compound, space group, lab value, method, result
Ag2AuZn2, Immm, -, r²SCAN, permittivity at 633 nm (ε1) -15; permittivity at 633 nm (ε2) 12
BaAg2SnSe3S, P1, -, r²SCAN+rVV10, elastic constant (C45) 0.7 GPa; elastic constant (C46) -3.2 GPa; elastic constant (C56) 3.2 GPa
Mg30NiVO32, P4/mmm, -, r²SCAN+U, energy above hull 16 meV/atom; density 3.76 g/cm³
rutile-type MnF2, -, "Néel temperature 67.3 K (polycrystal, heat capacity), Curie-Weiss temperature -82 K (body-centred tetragonal)", r²SCAN+U, Neel temperature 59 K; mean field temperature 77 K; Curie Weiss temperature -65 K; magnon bandwidth 9.0 meV; fastest magnon speed 2.6 km/s; slowest magnon speed 2.0 km/s